First-principles data

compound, space group, method, remark, ΔH_mix from the Fm-3m end members Ni and Ag [meV/atom]
intermetallic NiAg, "P4/mmm, tetragonal", rSCAN, doubtful: it includes the strain energy of another functional's geometry, 326.4